DFT-r2SCAN run on Y2RuAg (P4/mmm, tetragonal) finished: calculated band gap = 0.0 eV
DFT-r2SCAN run on NaErGeO4 (Pnma) finished: formation energy = -2.7 eV per atom